According to r²SCAN + T-matrix and Boltzmann transport, an As-for-Si substitution (As_Si) in 4H-CSi (4H, Si(k) site, q = +1, defect concentration 1×10²⁰ cm⁻³, free-carrier scattering neglected, directionally averaged) (remark: this method missed its lab check on dopants that give free carriers; the defect's scattering is probably a little low) has a reduction in lattice thermal conductivity at 300 K of 47 % and an increase in thermal resistivity at 300 K of 2.0 m K/kW.
According to HSE06 (partly with r²SCAN force constants) + T-matrix and Boltzmann transport, interstitial Zn (Zn_i) in aluminum nitride AlN (defect charge +2, conc. 1E20 cm-3, w/o free-carrier scattering, directional avg.) (remark: the same calculation in r2SCAN missed its lab check on dopants that give free carriers; the defect's scattering is probably a little low) has a reduction in lattice thermal conductivity at 300 K of 65 % and an increase in thermal resistivity at 300 K of 5.4 m K/kW.
According to r²SCAN + T-matrix and Boltzmann transport, substitutional Cd (Cd_C) in cubic diamond (C) (net charge -2 per defect, number density 1 x 10^20/cm^3, scattering by free charge carriers excluded) (remark: this method missed its lab check on dopants that give free carriers) has a reduction in lattice thermal conductivity at 300 K of 81 % and an increase in thermal resistivity at 300 K of 1.8 m K/kW.